[r2SCAN+rVV10] C5H16Cl2MgO9P2 [P-1]: shear modulus = 7.9 GPa, Young's modulus = 20.2 GPa, Poisson ratio = 0.28, density = 1.82 g/cm³, hydrostatic bulk modulus = 13.3 GPa, universal anisotropy index = 2.9
[DFT-HSE06] orthorhombic RbK2CdCl5 [Immm]: computed band gap = 5.03 eV